{"compound": "ErScO3 gate dielectric on GaN", "method": "r²SCAN with hybrid band edges", "remark": "a learned potential made the glass; 4f levels left out", "hole barrier height [eV]": 1.152}
{"compound": "HfO2 covered by AgCu", "method": "r²SCAN with HSE06 band edges", "remark": "a learned potential made the glass; doubtful", "φ_Bp [eV]": 3.934}
{"compound": "La0.7Al0.3O1.5 gate dielectric on GaN", "method": "r²SCAN with hybrid band edges", "remark": "a learned potential made the glass", "hole barrier height [eV]": 0.639}
{"compound": "ZrO2 covered by crystalline Ti3Hf, interfacial oxygen 4.5 nm⁻²", "method": "r²SCAN with HSE06 band edges", "remark": "a learned potential made the glass; doubtful", "φ_Bp [eV]": 4.278}
{"compound": "Al2O3 covered by crystalline Os3Hf, interfacial oxygen 7 nm⁻²", "method": "r²SCAN with HSE06 band edges", "remark": "a learned potential made the glass; doubtful", "φ_Bp [eV]": 3.803}
{"compound": "amorphous Sc0.7Tm0.3O0.91N0.39 on GaN", "method": "r²SCAN with hybrid band edges", "remark": "a learned potential made the glass; 4f levels left out", "hole barrier height [eV]": -0.63}
{"compound": "ZrO2 covered by crystalline Cr3V, interfacial oxygen 7 nm⁻²", "method": "r²SCAN with HSE06 band edges", "remark": "a learned potential made the glass; doubtful", "φ_Bp [eV]": 3.561}
{"compound": "ZrO2 covered by crystalline Hf, interfacial oxygen 4.5 nm⁻²", "method": "r²SCAN with HSE06 band edges", "remark": "a learned potential made the glass; doubtful", "φ_Bp [eV]": 4.397}
{"compound": "Al2O3 covered by largely disordered ZnZr, interfacial oxygen 4.5 nm⁻²", "method": "r²SCAN with HSE06 band edges", "remark": "a learned potential made the glass; doubtful", "φ_Bp [eV]": 4.781}
{"compound": "Al2O3 covered by AlCr", "method": "r²SCAN with HSE06 band edges", "remark": "a learned potential made the glass; doubtful", "φ_Bp [eV]": 4.695}
{"compound": "amorphous B0.6Tm0.4O1.5 on 4H-SiC", "method": "r²SCAN with hybrid band edges", "remark": "a learned potential made the glass; 4f levels left out", "hole barrier height [eV]": 2.876}
{"compound": "Lu0.6Si0.4O1.7 gate dielectric on 4H-SiC", "method": "r²SCAN with hybrid band edges", "remark": "a learned potential made the glass", "hole barrier height [eV]": 2.309}